Simulation summary

| compound | system | functional | minimum vanadium–chlorine Wiberg bond index | maximum V–Cl Wiberg bond index | Wiberg bond index between vanadium and the aqua ligand |
|---|---|---|---|---|---|
| aqueous [VCl5(H2O)] complex | geometry: octahedral, multiplicity: 1 | ωB97M-V/SMD//B3LYP-D4 with no outer waters | 0.91 | 1.16 | 0.24 |